TiRuO4 in Cmmm / DFT-r2SCAN / bulk modulus K: 252 GPa
PbAs in P63/mmc, No. 194 / DFT (LDA) / bulk modulus K: 64 GPa
HgPd2Se3 in P-3m1, No. 164 / DFT-r2SCAN / bulk modulus K: 58 GPa
YBiCl6 in R3, No. 146 / DFT-PBEsol / bulk modulus K: 5 GPa
Sc4AlB6 in Cmmm / DFT-r2SCAN / bulk modulus K: 155 GPa
AgCu4Ta3O12 in P-1, No. 2 / r²SCAN+U / bulk modulus K: 208 GPa
BaAg2GeTe4 in I222 / r²SCAN+rVV10 / bulk modulus K: 30 GPa
Cs2AuPO4 in C2/m, No. 12 / DFT-r2SCAN / bulk modulus K: 21 GPa